Calculated properties

Q: What does DFT-PBEsol give for a neutral Ca vacancy (12-fold site) in Ca3Pt2Rh2Ge4 (space group Immm) (33-atom cell, from the pure elements)?
A: The defect formation enthalpy ΔHf is 3.43 eV.

Task: estimate the DFT-r2SCAN result for the (010) surface of Co2PtNi4 (space group Imm2) (5.2 Å film).
Answer: E_vac − EF 4.82 eV

Task: estimate the MGGAC result for the (100) face of tetragonal CsAgCl2 (7.4 Å film).
Answer: electron affinity 2.31 eV

Task: estimate the HSE12 result for the (010) face of Cs2BaCd2Te4 (space group C2/m) (7.1 Å film).
Answer: calculated Eg 1.25 eV